Computed values

crystal & symmetry & method & computed bandgap energy [eV] \\
\hline
UCo6Ge6 & P6/mmm & HSE06 & 0.00 \\